First-principles data

- gaseous Co(EtCp)(OH), name: (ethylcyclopentadienyl)(hydroxo)cobalt: ωB97X-D3(BJ) shortest centre–ligand Co–C bond distance 2.163 angstrom, longest Co(center)–C(ligand) distance 2.288 angstrom, Co–O interatomic distance 1.789 angstrom, EtCp-Co-O angle 160 degrees
- gaseous CoCp(NMe3)⁻, quartet, in loosely held pieces, anion of: (cyclopentadienyl)(trimethylamine)cobalt: ωB97X-D3(BJ) (remark: the ion is at best metastable) minimum interatomic separation between Co and C 2.219 angstrom, Co–N interatomic distance 4.868 angstrom